Simulation summary

PBEsol+D3 predicts that orthorhombic BiLi2K [Pmmn, orthorhombic] has an E_f of -0.53 eV/atom.